the vanadium platinum sulfide VPtS4 (P2/m) (on the lattice of VPtSe4) was studied in PBE+D3(BJ), where its mean distance to the nearest neighbour equals 2.421 Å and its mean distance from the S site to its 3 nearest neighbours equals 2.425 Å.
In (No. 221) was studied in r2SCAN, where its mean distance to the nearest neighbour equals 3.042 Å, its lattice constant a equals 3.042 Å and its mean distance from the In site to its 6 nearest neighbours equals 3.042 Å.
tetragonal BaNi2As2 (I4/mmm) (+2% uniaxial strain along [001], other dimensions held) was studied in PBE, where its mean distance to the nearest neighbour equals 2.596 Å, its shortest distance from As to its first shell of neighbours equals 2.372 Å and its longest distance from As to its first shell of neighbours equals 2.372 Å.
GaSb (No. 63) (at the lattice parameters of InSb) was studied in PBEsol, where its mean distance to the nearest neighbour equals 2.921 Å and its mean distance from the Ga site to its 8 nearest neighbours equals 3.204 Å.
CoNiGe$_{2}$ (No. 26) (shear strain of +1.12% between the [100] and [010] directions) was studied in PBE, where its mean distance to the nearest neighbour equals 2.344 Å, its shortest distance from Co to its first shell of neighbours equals 2.339 Å and its longest distance from Co to its first shell of neighbours equals 2.910 Å.
Hg$_{6}$SSe$_{5}$ (No. 156) (at the lattice parameters of Cd$_{6}$SSe$_{5}$) was studied in PBEsol, where its mean distance to the nearest neighbour equals 2.604 Å and its mean distance from the Hg site to its 4 nearest neighbours equals 2.616 Å.
MoC (Fm-3m) (on the lattice of VC) was studied in PBE, where its mean distance to the nearest neighbour equals 2.079 Å and its mean distance from the Mo site to its 6 nearest neighbours equals 2.079 Å.
A two-dimensional structure of SnCl$_{2}$ was studied in PBEsol, where its mean distance to the nearest neighbour equals 2.842 Å, its height between the outermost atoms equals 3.002 Å, its lattice constant a equals 4.180 Å and its mean distance from the Sn site to its 6 nearest neighbours equals 2.842 Å.
ordered In$_{0.5}$GaAl$_{0.5}$O$_{3}$ (No. 146) (+3% axial strain along [0001] at fixed cross-section) was studied in PBEsol, where its mean distance to the nearest neighbour equals 1.945 Å, its shortest distance from Ga to its first shell of neighbours equals 1.955 Å and its longest distance from Ga to its first shell of neighbours equals 2.145 Å.
Ga7P2As5 (R3m) (on the lattice of In7P2As5) was studied in PBE, where its mean distance to the nearest neighbour equals 2.625 Å and its mean distance from the Ga site to its 4 nearest neighbours equals 2.652 Å.
trigonal Se (No. 154) ((10$\bar{1}$0) in-plane biaxial strain of -0.8%) was studied in PBE+D3(BJ) (remark: doubtful: the result may have an error that comes from the set-up or the analysis), where its mean distance to the nearest neighbour equals 2.441 Å.
Within PBE, AgY2Ge2 (P4/mbm) (+2% biaxial strain in the (100) plane, other dimensions held) is found to have a mean distance to the nearest neighbour of 2.788 Å, a shortest distance from Ag to its first shell of neighbours of 2.818 Å and a longest distance from Ag to its first shell of neighbours of 2.876 Å.
Within r2SCAN, the barium hafnium ruthenium oxide Ba2HfRuO6 (Fm-3m) (+1.5% uniaxial strain along [001], other dimensions held) is found to have a mean distance to the nearest neighbour of 2.198 Å, a shortest distance from Hf to its first shell of neighbours of 2.070 Å and a longest distance from Hf to its first shell of neighbours of 2.098 Å.
Within PBE, Y$_{3}$ScRh$_{4}$ (No. 229) (at the lattice parameters of Y$_{3}$ScCu$_{4}$) is found to have a mean distance to the nearest neighbour of 2.971 Å and a mean distance from the Rh site to its 8 nearest neighbours of 2.971 Å.
Within PBEsol, La$_{2}$Ru$_{6}$InSi$_{3}$ (No. 25) (+3% axial strain along [001] at fixed cross-section) is found to have a mean distance to the nearest neighbour of 2.582 Å and a shortest distance from La to its first shell of neighbours of 3.170 Å.
Within PBEsol, CoNi$_{3}$ (No. 166) (-1.5% axial strain along [0001] at fixed cross-section) is found to have a mean distance to the nearest neighbour of 2.422 Å, a shortest distance from Co to its first shell of neighbours of 2.417 Å and a longest distance from Co to its first shell of neighbours of 2.444 Å.
Pb$_{2}$FeBiO$_{6}$ (No. 123) (at the lattice parameters of Pb$_{2}$FeNbO$_{6}$) was studied in PBEsol, where its mean distance to the nearest neighbour equals 2.063 Å and its mean distance from the Bi site to its 6 nearest neighbours equals 2.026 Å.
ordered CdS$_{0.125}$Se$_{0.5}$Te$_{0.375}$ (No. 156) ((0001) plane strained biaxially by +1%, remaining dimensions unchanged) was studied in PBE, where its mean distance to the nearest neighbour equals 2.722 Å, its shortest distance from Cd to its first shell of neighbours equals 2.580 Å and its longest distance from Cd to its first shell of neighbours equals 2.884 Å.
Within PBEsol, a sheet of Sn3GeSSe7 (+2% biaxial strain in its plane) is found to have a mean distance to the nearest neighbour of 2.629 Å, a height between the outermost atoms of 3.243 Å, a shortest distance from S to its first shell of neighbours of 2.425 Å and a longest distance from S to its first shell of neighbours of 2.618 Å.
Within PBEsol, AlCu (No. 11) ((010) plane strained biaxially by +2%, remaining dimensions unchanged) is found to have a mean distance to the nearest neighbour of 2.541 Å, a shortest distance from Al to its first shell of neighbours of 2.530 Å and a longest distance from Al to its first shell of neighbours of 2.987 Å.
SnCdSeTe (No. 160) (at the lattice parameters of SnGeSeTe) was studied in rVV10, where its mean distance to the nearest neighbour equals 2.979 Å and its mean distance from the Cd site to its 6 nearest neighbours equals 3.023 Å.
Within PBE, ScBN$_{2}$ (No. 156) (at the lattice parameters of AlBN$_{2}$) is found to have a mean distance to the nearest neighbour of 1.643 Å and a mean distance from the Sc site to its 4 nearest neighbours of 1.895 Å.
Ag$_{3}$Se$_{2}$ (No. 113) (at the lattice parameters of Cu$_{3}$Se$_{2}$) was studied in r2SCAN, where its mean distance to the nearest neighbour equals 2.425 Å and its mean distance from the Ag site to its first shell of neighbours equals 2.547 Å.
Mg$_{2}$Co$_{3}$Cu$_{3}$C$_{2}$ (No. 115) (at the lattice parameters of Mg$_{2}$Co$_{3}$Pt$_{3}$C$_{2}$) was studied in r2SCAN, where its mean distance to the nearest neighbour equals 2.158 Å and its mean distance from the Cu site to its 2 nearest neighbours equals 2.008 Å.